monolayer AgGaP$_{2}$S$_{6}$ with a CuInP$_{2}$S$_{6}$-type structure, relaxed from a polar start by r²SCAN+rVV10 (remark: this method missed its lab check; it has no polar well) -> height of the mobile cation above the layer's middle -0.002 Å
a CuInP2S6-type monolayer of AgLaP2Se6, relaxed from a polar start, dipole pointing down by r2SCAN (remark: the same calculation in r2SCAN+rVV10 missed its lab check) -> height of the mobile cation above the layer's middle 0.756 Å